Compound	System	Method	Se-C distance (center to ligand) [Å]	Se-N distance [Å]	C-Se-N angle [degrees]
gaseous SeMe(NEt2)	name: (diethylamido)(methyl)selenium	ωB97X-D3(BJ)	1.942	1.839	102